Calculated properties

We ran r²SCAN+rVV10 with spin–orbit coupling on the Zr-on-N defect in suspended monolayer β-ZrNCl (remark: depends on the cell's size; the same atoms are lower as another defect; such values missed their lab check) and found that its (0/-) charge transition level above the VBM is 2.96 eV, its (0/-) charge transition level below the CBM is -0.77 eV and its defect level ε(0/-1) with respect to the vacuum level is -3.98 eV.
When Re on Mo's site beside an adatom of H in free-standing monolayer 2H-MoTe2 is calculated with rev-vdW-DF2 (remark: the same atoms are lower as another defect; such values missed their lab check), the (2+/+) charge transition level above the VBM is -0.01 eV, the (2+/+) charge transition level below the CBM is 1.11 eV, the defect level ε(+2/+1) with respect to the vacuum level is -5.09 eV, the (+/0) charge transition level above the VBM is 0.63 eV, the (+/0) charge transition level below the CBM is 0.48 eV and the defect level ε(+1/0) with respect to the vacuum level is -4.45 eV.
We ran hybrid DFT (HSE06) on a substitutional titanium impurity at the hafnium site next to a substitutional nitrogen impurity at the oxygen site in monoclinic HfO2 [P21/c, monoclinic] (lowest-energy structure taken separately for each charge) (remark: not checked against measurements) and found that its (3+/2+) charge transition level above the VBM is 1.75 eV, its pressure derivative of the (+3/+2) level position above the valence-band maximum is -19 meV/GPa and its linear pressure coefficient of E_CBM − ε(+3/+2) is 19 meV/GPa.
We ran DD-RSH-CAM on interstitial Ta in diamond cubic Si [Fd-3m] (remark: a lower state may be missing; spin-orbit coupling matters here, and is left out; less sure for a partly filled d or f shell; a charge may not be stable; this method missed its lab check) and found that its (2+/+) charge transition level above the VBM is 0.29 eV, its (2+/+) charge transition level below the CBM is 0.79 eV, its (+/0) charge transition level above the VBM is 0.50 eV and its (+/0) charge transition level below the CBM is 0.58 eV. When Si (Fd-3m) is measured, the defect level above the valence band is 0.19 eV (single crystal, for Ta, double donor, interstitial Ta, DLTS) and the defect level below the conduction band is 0.58 eV (for Ta, donor, probably interstitial).
We ran hybrid DFT (HSE06) on Pt on Ga's site in beta-Ga2O3 [C2/m] (on the 4i site with 6 O neighbours at a mean 2.00 Å) (remark: spin-orbit coupling matters here, and is left out; less sure for a partly filled d or f shell; a charge may not be stable; a lower state may be missing; the carriers may be the host's own; the host's gap may be too narrow) and found that its (2+/+) charge transition level above the VBM is 0.10 eV and its (2+/+) charge transition level below the CBM is 4.12 eV.
We ran r²SCAN with HSE06 band edges on a substitutional iron impurity at the carbon site in 4H-SiC [P63mc, hexagonal] (at the 2a Wyckoff position with 4 Si nearest neighbours, average distance 1.89 Å) (remark: less sure for a partly filled d or f shell; an unsure finite-size correction; the host's gap may be too narrow; this method missed its lab check) and found that its (3+/2+) charge transition level above the VBM is 0.30 eV and its (3+/2+) charge transition level below the CBM is 2.84 eV.
We ran hybrid DFT (HSE06) on N on O's site in amorphous InGaZnO4 (at an O site originally bonded to Ga at 1.89 Å, Zn at 2.02 Å, In at 2.18 Å) (remark: a learned potential made the glass; not checked against measurements, and a related check on crystals missed; one site in one model) and found that its (+/-) charge transition level above the VBM is 1.37 eV.
When a substitutional bismuth impurity at the tantalum site in B-Ta2O5 is calculated with DD-RSH-CAM (remark: spin-orbit coupling matters here, and is left out; the carriers may be the host's own; a charge may not be stable), the (2+/+) charge transition level above the VBM is 0.80 eV and the (2+/+) charge transition level below the CBM is 4.85 eV.
When interstitial iridium in quartz (SiO2) [P3221, trigonal] (spin state with total moment 0 μB for defect charge +3 and 1 μB for defect charge +2, metastable form of the defect at charge +2) is calculated with DD-r²SCAN (remark: an unsure charge correction), the (3+/2+) charge transition level above the VBM is 1.65 eV and the (3+/2+) charge transition level below the CBM is 8.93 eV.
We ran DFT (r2SCAN) on a substitutional mercury impurity at the aluminum site in corundum (Al2O3) (lowest-energy structure taken separately for each charge) (remark: not checked against measurements) and found that its (+/0) charge transition level above the VBM is 1.04 eV, its pressure derivative of the (+1/0) level position above the valence-band maximum is 5 meV/GPa and its linear pressure coefficient of E_CBM − ε(+1/0) is 45 meV/GPa.
We ran r²SCAN+rVV10 with HSE06 band edges on a substitutional carbon impurity at the selenium site in hexagonal CdSe (remark: spin-orbit coupling matters here, and is left out; a charge may not be stable) and found that its (3+/2+) charge transition level above the VBM is 0.01 eV, its (3+/2+) charge transition level below the CBM is 1.57 eV, its (2+/0) charge transition level above the VBM is 0.25 eV, its (2+/0) charge transition level below the CBM is 1.33 eV, its (-/2-) charge transition level above the VBM is 1.51 eV and its (-/2-) charge transition level below the CBM is 0.08 eV.
We ran rev-vdW-DF2 on free-standing 2H-WS2 monolayer with Bi at the W site (remark: such values missed their lab check) and found that its (-/2-) charge transition level above the VBM is 2.24 eV, its (-/2-) charge transition level below the CBM is -0.38 eV and its defect level ε(-1/-2) with respect to the vacuum level is -3.69 eV.
When Pd on Si's site in beta-Si3N4 [P63/m] (net spin 2 μB at charge 0 and 3 μB at charge -1) is calculated with DFT (r2SCAN) (remark: the spin is unsure; this method missed its lab check), the (0/-) charge transition level above the VBM is 1.07 eV and the (0/-) charge transition level below the CBM is 3.92 eV.
We ran r²SCAN with HSE06 band edges on a substitutional chromium impurity at the aluminum site in zinc-blende AlP (remark: less sure for a partly filled d or f shell; this method missed its lab check) and found that its (+/0) charge transition level above the VBM is 0.85 eV, its (+/0) charge transition level below the CBM is 1.43 eV, its (0/-) charge transition level above the VBM is 1.66 eV and its (0/-) charge transition level below the CBM is 0.62 eV.
When substitutional Sn on the S site in freestanding 1T-SnS2 monolayer is calculated with hybrid DFT (HSE06) (remark: the same atoms are lower as another defect; such values missed their lab check), the (2+/+) charge transition level above the VBM is 0.84 eV, the (2+/+) charge transition level below the CBM is 1.69 eV, the defect level ε(+2/+1) with respect to the vacuum level is -6.61 eV, the (+/0) charge transition level above the VBM is 1.33 eV, the (+/0) charge transition level below the CBM is 1.19 eV and the defect level ε(+1/0) with respect to the vacuum level is -6.11 eV.
When a substitutional tellurium impurity at the germanium site in tetragonal GeSi3 [P-4m2, tetragonal] (alloy with ordered site occupancies) is calculated with hybrid DFT (HSE06) (remark: not converged with the cell's size; a less sure level; may be too deep; this method missed its lab check), the (+/0) charge transition level above the VBM is 0.90 eV and the (+/0) charge transition level below the CBM is 0.02 eV.